Computed values

| Compound | Space group | Case | Functional | Remark | Surface energy [J/m2] | expt. |
|---|---|---|---|---|---|---|
| lithium cadmium indium selenide (LiCdInSe₃) | Cm | (010)-oriented surface, t_film = 8.4 Å | MACE-MPA-0 (machine-learned potential) | - | 0.32 | - |
| (100)-oriented NaSr₃Sb₂H surface | Immm | t_film = 11.8 Å | BEEF-vdW | doubtful: it includes the strain energy of another functional's geometry | 0.85 | - |
| zirconium molybdenum oxide (ZrMoO₄) | Cmmm | (100)-oriented surface, t_film = 13.4 Å | r2SCAN | - | 1.12 | - |
| (100)-oriented intermetallic BaPt₂Ga₂ surface | P4/nmm | t_film = 8.9 Å | LDA | doubtful: it includes the strain energy of another functional's geometry | 1.10 | - |
| (311)-oriented Ag surface | - | t_film = 9.8 Å | SCC-DFTB (tight binding) | - | 1.22 | Ag (Fm-3m): mean surface energy = 1.14 J/m² (crystal-vapour) |
| yttrium gallium fluoride (YGaF₆) | Fm3̄m | (001)-oriented surface, t_film = 16.2 Å | mBEEF | doubtful: it includes the strain energy of another functional's geometry | 0.73 | - |
| La5Se4S | I4/mmm | (100) surface, 8.5 Å film | PBEsol | - | 1.02 | - |
| RuCoNi | C2/m | (100) surface, 20.9 Å film | SOGGA | doubtful: it includes the strain energy of another functional's geometry | 2.80 | - |
| vanadium sulfide (VS) | Pnma | (010)-oriented surface, t_film = 4.7 Å | PBEsol | - | 1.25 | - |
| (112̄0)-oriented intermetallic Co₃Ag surface | P6̄m2 | t_film = 3.9 Å | r2SCAN | - | 1.76 | - |
| (112̄0)-oriented Ta₃TiC₂Sn₂ surface | P3m1 | t_film = 4.8 Å | PET-OMat-S (machine-learned potential) | - | 1.91 | - |
| cesium indium chromium iodide (Cs₂InCrI₆) | Fm3̄m | (110)-oriented surface, t_film = 16.6 Å | PET-OMat-S (machine-learned potential) | not the ground state | 0.08 | - |
| Ba3Cu2O5 | Immm | (010) surface, 8.1 Å film | HSE06 | doubtful: it includes the strain energy of another functional's geometry | 0.57 | - |
| Heusler ZrNi2In | Fm-3m | (110) surface, 4.4 Å film | MS-PBEl | doubtful: it includes the strain energy of another functional's geometry | 1.56 | - |
| (100)-oriented KNaMoO₂F₄ surface | P4/nmm | t_film = 12.0 Å | BEEF-vdW | doubtful: it includes the strain energy of another functional's geometry | 0.21 | - |
| hafnium zirconium copper silicide (HfZrCuSi₄) | Cmcm | (001)-oriented surface, t_film = 9.1 Å | HSE06 | doubtful: it includes the strain energy of another functional's geometry | 1.95 | - |